Computed values

Within r²SCAN, Si on Ge's site next to Si on Ge's site in diamond-cubic Ge (space group Fd-3m) (at the measured lattice, charge 0, D3d symmetry, local vibrational mode: the highest of 3, shared by the defect's Si and Si) is found to have a harmonic frequency shift Δω of the defect with a ³⁰Si–³⁰Si pair relative to ²⁸Si–²⁸Si of -14.7 1/cm.